According to PET-OMat-S (machine-learned potential), CoNiRuW [Pmmm] (+2% biaxial strain in the (001) plane) has a lowest zone-center optical phonon frequency (negative if imaginary) of 93.38 1/cm. According to rev-vdW-DF2, AuCa₂CuSn₂Zn₄ [Amm2] has an enthalpy of formation of -0.32 eV per atom. At the DFT (PBEsol) level, CdMgS₃Zn [P1] shows a ρ of 3.748 g/cm3, a mean distance to the closest neighbouring atom of 2.376 Å, a lattice parameter a of 6.846 Å, a cell parameter along the b axis of 6.859 Å, a unit-cell parameter c of 6.874 Å and an average S-site bond length (4 nearest neighbors) of 2.430 Å. According to DFT (r2SCAN), CdBi2HfO6 [R3] has a static dielectric constant ε_0 of 33.3. At the DFT (r2SCAN) level, orthorhombic CuGeO₃ [Pmma] (-0.5% uniaxial strain along [010]) (remark: not the ground state) shows a total magnetic moment per atom of 0.20 μ_B/atom. At the PET-OMat-S (machine-learned potential) level, Br₆Li₂NaSb [R3̄] shows a bulk elastic modulus of 13 GPa. According to DFT (r2SCAN), Cs4AuCuAs2 [C2/m] (at 4 GPa) has a longest Cs bond length in the first coordination shell of 4.136 Å and a ΔV/V_0 of -14.16 %. At the MACE-MPA-0 (machine-learned potential) level, Sr2SiO4 [Fddd] shows an average volume per atom of 15.7 A^3/atom. At the rVV10 level, I₆PtSe₂ [P1̄] (remark: doubtful) shows a m_h* (harmonic average over directions) of 0.551 mₑ. According to PET-OMat-S (machine-learned potential), Al₂InS₂Se₂ [Cm] has an average volume per atom of 21.1 A^3/atom. According to GW (G₀W₀@r2SCAN), Ca₂LiPSe [P4/mmm] (-1.5% biaxial strain in the (001) plane) has a calculated lowest direct bandgap of 2.593 eV. At the hybrid DFT (HSE06) level, BaF₆V [R3̄m] shows an enthalpy of formation of -3.55 eV per atom.